Simulation summary

[hybrid DFT (HSE06)] BiLa₄Te₇ in P4̄m2, neutral Vac_Te (site 4 of 5), 24 atoms/cell: density of electronic states g(E) within roughly 0.4 eV on either side of the Fermi level = 0.241 states/eV per atom
[DFT (PBEsol)] GaIn₂N₃ in P3̄m1, (101̄0) face, 11.0 Å thick film: electron work function = 5.07 eV
[DFT (PBEsol)] Ta₃BaK₂O₉ in P3̄m1: density of electronic states g(E) within roughly 0.4 eV on either side of the Fermi level = 0.144 states/eV per atom
[rVV10] zirconium trisulfide in P2₁/m, Mg_Zr, on 1 of 8 sublattice sites: net spin magnetisation per cell = 2 Bohr magnetons, maximum atom-resolved spin moment = 0.257 Bohr magnetons
[DFT (r2SCAN)] InTi₂ in Cmcm: cell length a = 3.128 Å, lattice parameter b = 14.56 Å, unit cell dimension c = 4.846 Å, ρ = 6.337 g cm⁻³, ⟨dNN⟩ = 2.813 Å, shortest interatomic distance = 2.782 Å
[PET-OMAD-S (machine-learned potential)] cubic MoBaO₃, Ca_Mo, on 1 of 8 sublattice sites: substitution energy = -1.82 eV
[DFT (PBEsol)] Bi₃Mg₄Li₄As in P4̄3m: aggregate compressional wave velocity VP = 3.865 km s⁻¹, transverse elastic wave velocity in the polycrystal = 2.316 km s⁻¹, elastic Debye temperature θD = 264.7 K
[DFT (PBEsol)] Ca3AuSn3Ge2 in P-62m: cell volume per atom = 24.0 Å3/atom
[rev-vdW-DF2] CrSrLiF₆ in P312, neutral Srᵢ, 27-atom host supercell, chemical potentials taken from the elemental phases (remark: doubtful: it includes the strain energy of another functional's geometry): formation enthalpy = -0.53 eV
[PET-OMAD-S (machine-learned potential)] AlGaBAs₃ in Cm, (0 1 0) face, 5.6 Å thick film: specific surface energy = 0.74 J/m2
[MACE-MPA-0 (machine-learned potential)] PtMo₂Nb in Ama2, (1 1 0) face, 6.1 Å thick film: specific surface energy = 2.48 J/m2
[mTASK] GaAlMgGeN₄ in Ima2: median energy of optical transitions = 9.558 eV